{"compound": "vacuum-separated HfO₂ (011) slab containing 8 cation planes and constructed from the non-centrosymmetric orthorhombic structure (space group Pca2_1)", "system": "polar axis c, with 1 NH3 taken up on each face per 37 Å² cell", "method": "r2SCAN+rVV10", "remark": "not checked against measurements; it may have no barrier to the lower form; only metastable", "bulk-normalized polar displacement at the slab center (component along the bulk polarization) [%]": 67, "in-plane polar displacement of cations relative to anions at the film centre (magnitude) [Å]": 0.201, "mid-film polar displacement δ_z (cations relative to anions, z toward the positive face) [Å]": 0.072}
{"compound": "vacuum-separated ZrO₂ (101) slab containing 8 cation planes and constructed from the non-centrosymmetric orthorhombic structure (space group Pca2_1)", "system": "polar axis c, with 2 H2O taken up on each face and 1 × (H⁺ taken off on the positive face and H⁺ added on the negative face) per 37 Å² cell", "method": "r2SCAN+rVV10", "remark": "not checked against measurements", "bulk-normalized polar displacement at the slab center (component along the bulk polarization) [%]": 105, "in-plane polar displacement of cations relative to anions at the film centre (magnitude) [Å]": 0.203, "mid-film polar displacement δ_z (cations relative to anions, z toward the positive face) [Å]": 0.226}